At the hybrid DFT (HSE06) level, a (110)-oriented tetragonal ordered BaSe₀.₅Te₀.₅ surface in P4/mmm (10.1-Å-thick slab) shows an electron affinity of 2.21 eV.
At the MS-PBEl level, a (100)-oriented tetragonal Rb₂AgAuH₆ surface in I4/mmm (11.7-Å-thick slab) shows an electron affinity of 1.82 eV.
At the r2SCAN+D3(BJ)-ATM level, the (100) surface of Cs2Sb in Pnma (16.0 Å film) shows an electron affinity of 1.07 eV.
At the hybrid DFT (HSE06) level, a (010)-oriented monoclinic TiWO₅ surface in Cm (9.4-Å-thick slab) shows an electron affinity of 4.95 eV.